Within DFT-r2SCAN, SrCaMg4Zn2Sn2 [Amm2, No. 38] is found to have an average volume per atom of 25.1 A^3/atom.
Within DFT-HSE06, Sc6AsPS4 [C2/m] is found to have an enthalpy of formation of -1.93 eV/atom.
double perovskite LiBa2O6I was studied in HSE06+BSE, where its lowest direct exciton binding energy equals 1.115 eV and its 589 nm refractive index with excitonic contributions included equals 1.954.
Cu2HgSnS4 [I-42m] (+1.5% biaxial strain in the (001) plane) was studied in MACE-MPA-0 (machine-learned potential), where its strain energy per atom equals 1.689 meV/atom and its ⟨σ∥⟩ (tension positive) equals 0.817 GPa.
BaMgSe2 [P63/mmc] was studied in HSE12+SOC (remark: without LO-TO splitting), where its highest phonon wavenumber at q = 0 (without LO–TO splitting) equals 281 cm⁻¹.
Sc3Al [I4/mmm, No. 139] was studied in DFT-HSE06, where its mean density of states in a window of roughly ±0.2 eV centred on EF equals 0.450 states/eV per atom and its avg. Fermi velocity vF equals 3.242 10⁵ m/s.
Within r2SCAN+D3(BJ), LuHOSe [P21/m] is found to have an electron band mass of 1.35 m0.
Within DFT-HSE06, InTeS [Cmcm, No. 63] (external pressure of 1.5 GPa) (remark: without LO-TO splitting) is found to have a highest phonon wavenumber at q = 0 (without LO–TO splitting) of 257 cm⁻¹.
MgFePt2 [P4/mmm, No. 123] was studied in DFT-HSE06, where its average volume per atom equals 15.0 A^3/atom.
Within DFT-PBEsol, Co2Fe [C2/c, No. 15] (under uniaxial strain of +1.2% in the [010] direction) is found to have an a-axis lattice constant of 7.283 angstrom, a unit cell dimension b of 4.360 angstrom, a unit-cell edge length c of 4.750 angstrom, a ρ of 8.964 g/cm^3, a ⟨dNN⟩ of 2.424 angstrom and a minimum first-shell distance around Co of 2.424 angstrom.
Si4GeSn3 [Cmm2, No. 35] ((001) in-plane biaxial strain of +1.5%) was studied in DFT-PBEsol, where its mean density of states in a window of roughly ±0.2 eV centred on EF equals 0.036 states/eV per atom, its strain energy per atom equals 3.706 meV/atom and its ⟨σ∥⟩ (tension positive) equals 1.544 GPa.
Within DFT-PBEsol, Al5PSb4 [R3m] is found to have a lowest q = 0 optical phonon frequency ν_opt (minus sign if imaginary) of 37.85 cm⁻¹.
Within r2SCAN+SOC, W2Mo2GeSi7 [P4mm] is found to have a calculated bandgap energy of 0.00 eV.
Within rVV10, ZrTiSnSe6 [P3m1, No. 156] (under uniaxial strain of +1.5% in the [0001] direction) is found to have an average volume per atom of 25.6 A^3/atom.
Within PET-OMat-S+D3(BJ) (machine-learned potential), Mg2ZnTe3 [Cmc2_1, No. 36] is found to have a ΔE_mix vs. P63mc ZnTe and P63mc MgTe of 10.54 meV/atom.
Within vdW-DF-cx, InGaAl2N4 [Pmm2] is found to have a calculated bandgap energy of 1.77 eV.